Simulation summary

Calculations on Na<sub>2</sub>AgCuBr<sub>6</sub> [#1] with r²SCAN+rVV10 yield a nearest-neighbour Cu–Br distance of 2.41 Å, a nearest-neighbour Ag–Br distance of 2.57 Å and a nearest-neighbour Na–Br distance of 2.86 Å.